{"formula": "rocksalt GdTe", "xc": "r2SCAN+rVV10", "mean phonon frequency ⟨ω⟩ for Gd atoms [cm-1]": 84, "mean phonon frequency ⟨ω⟩ for Te atoms [cm-1]": 117}
{"formula": "LaSF", "sg": "P63/mmc", "xc": "r2SCAN meta-GGA", "mean phonon frequency ⟨ω⟩ for La atoms [cm-1]": 121, "mean phonon frequency ⟨ω⟩ for S atoms [cm-1]": 201, "mean phonon frequency ⟨ω⟩ for F atoms [cm-1]": 278}
{"formula": "pyrite-type NiS2", "sg": "Pa-3", "xc": "r2SCAN meta-GGA", "mean phonon frequency ⟨ω⟩ for Ni atoms [cm-1]": 170, "mean phonon frequency ⟨ω⟩ for S atoms [cm-1]": 288}
{"formula": "In2Ba2O5", "sg": "Ima2, no. 46", "xc": "r2SCAN meta-GGA", "mean phonon frequency ⟨ω⟩ for Ba atoms [cm-1]": 107, "mean phonon frequency ⟨ω⟩ for In atoms [cm-1]": 168, "mean phonon frequency ⟨ω⟩ for O atoms [cm-1]": 348}
{"formula": "TiCrO3", "sg": "P1, no. 1", "xc": "r2SCAN+U", "mean phonon frequency ⟨ω⟩ for Cr atoms [cm-1]": 310, "mean phonon frequency ⟨ω⟩ for Ti atoms [cm-1]": 289, "mean phonon frequency ⟨ω⟩ for O atoms [cm-1]": 460}
{"formula": "RhMnP", "sg": "P-62m, no. 189", "xc": "r2SCAN meta-GGA", "mean phonon frequency ⟨ω⟩ for Mn atoms [cm-1]": 169, "mean phonon frequency ⟨ω⟩ for Rh atoms [cm-1]": 151, "mean phonon frequency ⟨ω⟩ for P atoms [cm-1]": 299}
{"formula": "ZnNiMnF6", "sg": "P-31c", "xc": "r2SCAN+U", "mean phonon frequency ⟨ω⟩ for Zn atoms [cm-1]": 192, "mean phonon frequency ⟨ω⟩ for Ni atoms [cm-1]": 237, "mean phonon frequency ⟨ω⟩ for Mn atoms [cm-1]": 194, "mean phonon frequency ⟨ω⟩ for F atoms [cm-1]": 292}
{"formula": "VO(SeO3)·H2O", "sg": "P-1, no. 2", "xc": "r2SCAN+U+rVV10", "mean phonon frequency ⟨ω⟩ for V atoms [cm-1]": 328, "mean phonon frequency ⟨ω⟩ for H atoms [cm-1]": 1637, "mean phonon frequency ⟨ω⟩ for Se atoms [cm-1]": 258, "mean phonon frequency ⟨ω⟩ for O atoms [cm-1]": 437}
{"formula": "eulytine (Bi4Si3O12)", "xc": "r2SCAN meta-GGA", "mean phonon frequency ⟨ω⟩ for Bi atoms [cm-1]": 110, "mean phonon frequency ⟨ω⟩ for Si atoms [cm-1]": 580, "mean phonon frequency ⟨ω⟩ for O atoms [cm-1]": 449}
{"formula": "Dy3S2Cl5", "sg": "Pnma, no. 62", "xc": "r2SCAN meta-GGA", "mean phonon frequency ⟨ω⟩ for Dy atoms [cm-1]": 104, "mean phonon frequency ⟨ω⟩ for S atoms [cm-1]": 254, "mean phonon frequency ⟨ω⟩ for Cl atoms [cm-1]": 167}
{"formula": "GaCoCuO4", "sg": "Imma, no. 74", "xc": "r2SCAN+U", "average phonon wavenumber [cm-1]": 364, "Debye temperature from the mean phonon frequency [K]": 699, "max. phononic bandgap width [cm-1]": 54, "vibrational energy at 0 K [meV per atom]": 67.7, "specific heat capacity at constant volume cV (T = 298 K) [J g⁻¹ K⁻¹]": 0.520}
{"formula": "BeCu2SiS4", "sg": "I-42m, no. 121", "xc": "r2SCAN meta-GGA", "mean phonon frequency ⟨ω⟩ for Cu atoms [cm-1]": 127, "mean phonon frequency ⟨ω⟩ for Be atoms [cm-1]": 443, "mean phonon frequency ⟨ω⟩ for Si atoms [cm-1]": 375, "mean phonon frequency ⟨ω⟩ for S atoms [cm-1]": 292}
{"formula": "BaGe2P2", "sg": "P4_2mc, no. 105", "xc": "r2SCAN meta-GGA", "mean phonon frequency ⟨ω⟩ for Ba atoms [cm-1]": 72, "mean phonon frequency ⟨ω⟩ for Ge atoms [cm-1]": 185, "mean phonon frequency ⟨ω⟩ for P atoms [cm-1]": 252}
{"formula": "alpha-CrCdO4", "xc": "r2SCAN meta-GGA", "mean phonon frequency ⟨ω⟩ for Cd atoms [cm-1]": 123, "mean phonon frequency ⟨ω⟩ for Cr atoms [cm-1]": 446, "mean phonon frequency ⟨ω⟩ for O atoms [cm-1]": 436}
{"formula": "α-MnF4", "xc": "r2SCAN+U", "mean phonon frequency ⟨ω⟩ for Mn atoms [cm-1]": 367, "mean phonon frequency ⟨ω⟩ for F atoms [cm-1]": 342}
{"formula": "CrBiAsO6", "sg": "C2, no. 5", "xc": "r2SCAN+U", "mean phonon frequency ⟨ω⟩ for Bi atoms [cm-1]": 89, "mean phonon frequency ⟨ω⟩ for Cr atoms [cm-1]": 346, "mean phonon frequency ⟨ω⟩ for As atoms [cm-1]": 296, "mean phonon frequency ⟨ω⟩ for O atoms [cm-1]": 457}